Calculated properties

| crystal | system | method | result |
|---|---|---|---|
| a 3-atom Al cluster on Cu(111) | lowest flat-lying form | r2SCAN+rVV10 | shortest Al-Al distance in the cluster 2.69 angstrom; shortest interatomic distance to Cu in the surface 2.39 angstrom; total Bader charge of the cluster 2.17 e; Σm_Hirshfeld over the cluster atoms (spin only) 0.0 μB; metal–support adhesion energy of the whole cluster, with the free cluster held in its adsorbed shape (positive if bound) 6.77 eV |
| surface-bound F atom on the Si-terminated TaSi<sub>2</sub>(10-12) slab | 1.0 F atoms/nm², most stable site | rev-vdW-DF2 | F vibrational frequency (lowest of three modes, frozen lattice) 68 1/cm; F vibrational frequency (second highest of three modes, frozen lattice) 106 1/cm; highest of three vibrational eigenfrequencies with only the F atom free to move 591 1/cm |